Calculated properties

With r²SCAN, we obtain for Ga3Al3Sb5P (space group Cm, No. 8) (remark: doubtful: it includes the strain energy of another functional's geometry) a mixing enthalpy with respect to Cm GaAlP2 and Cm GaAlSb2 of 41.81 meV/atom. With r2SCAN+D3(BJ), we obtain for a free-standing 2D crystal of GaAlTe2 (space group P3m1, No. 156) (1 layer) a ΔE_f of -0.38 eV per atom. Calculations on the point defect Ge_Si in Ta2Si (space group Ibam, No. 72) (under -1% of biaxial strain in the (100) plane, 1 in 8) with MACE-MPA-0 (machine-learned potential) yield a substitution energy E_sub of 0.93 eV. Calculations on TaNbW2Se6S2 (space group Pm) with r2SCAN+rVV10 yield an electronic density of states near the Fermi level (within about 0.4 eV) of 0.320 states/eV per atom. With r2SCAN+D3(BJ)-ATM, we obtain for a free-standing 2D crystal of SnCuO2 (space group P4mm, No. 99) (1 layer) a theoretical band gap E_g of 0.00 eV. Calculations on Hf2Nb3WN6 (space group P3m1, No. 156) with r²SCAN (remark: doubtful: the average over energy may be far from the value at the Fermi level itself, and can even change the other way) yield an electronic density of states near the Fermi level (within about 0.4 eV) of 0.306 states/eV per atom. Calculations on the point defect P_i^0 in Al3PAs2 (space group Cm, No. 8) (36-atom cell) with r²SCAN yield a cell spin magnetic moment of 1 μ_B and a highest spin magnetic moment among all atomic sites of 0.156 μ_B. Calculations on the point defect V_Cd^0 in CdHgSSe (space group R3m, No. 160) (28-atom cell) with r²SCAN (remark: doubtful: the moment doesn't fit the electron count, so bands are partly filled on this k-mesh) yield a cell spin magnetic moment of 1.249 μ_B and a highest spin magnetic moment among all atomic sites of 0.160 μ_B.